Calculated properties

Task: estimate the DFT-PBE result for a (110) slab of NiZnSb (space group F4̄3m) (10.3 Å film) (remark: doubtful).
Answer: electronic DOS in a window of about ±0.2 eV centered on the Fermi energy 0.407 states/eV per atom

Task: estimate the DFT-PBE result for a (010) slab of TaMo (space group Cmmm) (7.0 Å film).
Answer: electronic DOS in a window of about ±0.2 eV centered on the Fermi energy 1.031 states/eV per atom

Task: estimate the DFT-PBE result for the (10-10) surface of ZrN (space group P63/mmc) (8.2 Å film) (remark: doubtful).
Answer: electronic DOS in a window of about ±0.2 eV centered on the Fermi energy 0.344 states/eV per atom

Task: estimate the DFT-PBE result for a (001) slab of MnGe (space group P2₁3) (9.5 Å film).
Answer: electronic DOS in a window of about ±0.2 eV centered on the Fermi energy 0.686 states/eV per atom, electron spin polarization in an energy window around EF -15.77 % and largest on-site spin moment 3.077 μB

Task: estimate the DFT-PBEsol result for the (010) surface of TaNbAsP (space group Imm2) (6.8 Å film).
Answer: electronic DOS in a window of about ±0.2 eV centered on the Fermi energy 0.528 states/eV per atom

Q: What does DFT (LDA) give for the (100) surface of ε-Cu3Sn (space group Pmmn) (6.4 Å film)?
A: The electronic DOS in a window of about ±0.2 eV centered on the Fermi energy is 0.368 states/eV per atom.

Task: estimate the rev-vdW-DF2 result for the (010) surface of monoclinic NbTe2 (space group C2/m) (5.4 Å film).
Answer: electronic DOS in a window of about ±0.2 eV centered on the Fermi energy 0.697 states/eV per atom

Task: estimate the DFT-r2SCAN result for a (110) slab of RuNiAl₂ (space group P4/mmm) (12.6 Å film).
Answer: electronic DOS in a window of about ±0.2 eV centered on the Fermi energy 0.429 states/eV per atom

Q: What does r2SCAN+SOC give for a (112̄0)-oriented slab of HfSe (about 9 Å thick)?
A: The electronic DOS in a window of about ±0.2 eV centered on the Fermi energy is 0.499 states/eV per atom.

Q: What does DFT-PBEsol give for the (001) surface of epsilon-Ti2N (space group P42/mnm) (6.1 Å film)?
A: The electronic DOS in a window of about ±0.2 eV centered on the Fermi energy is 0.995 states/eV per atom.

Q: What does PBEsol+D3(BJ) give for MgGaN (space group P4/nmm)?
A: The electronic DOS in a window of about ±0.2 eV centered on the Fermi energy is 0.085 states/eV per atom.

Q: What does DFT-PBEsol give for a (111) slab of L12 Fe₃Ni (4.0 Å film)?
A: The electronic DOS in a window of about ±0.2 eV centered on the Fermi energy is 1.182 states/eV per atom, the electron spin polarization in an energy window around EF is -66.44 % and the largest on-site spin moment is 2.620 μB.

Q: What does DFT-PBE give for TiAl (space group P-6m2)?
A: The electronic DOS in a window of about ±0.2 eV centered on the Fermi energy is 1.224 states/eV per atom and the avg. Fermi velocity vF is 2.964 10⁵ m/s.

Q: What does PBE+D3(BJ) give for a sheet of LuLaTe6 (space group Amm2) (1 layer) (remark: doubtful)?
A: The electronic DOS in a window of about ±0.2 eV centered on the Fermi energy is 0.248 states/eV per atom.

Task: estimate the DFT-r2SCAN result for a (110) slab of NiAg₂Al₃ (space group P4/mmm) (4.2 Å film) (remark: doubtful).
Answer: electronic DOS in a window of about ±0.2 eV centered on the Fermi energy 0.276 states/eV per atom

Task: estimate the DFT (LDA) result for MnNiAlSi (space group F4̄3m).
Answer: electronic DOS in a window of about ±0.2 eV centered on the Fermi energy 0.592 states/eV per atom, avg. Fermi velocity vF 2.535 10⁵ m/s, electron spin polarization in an energy window around EF 29.92 % and largest on-site spin moment 0.210 μB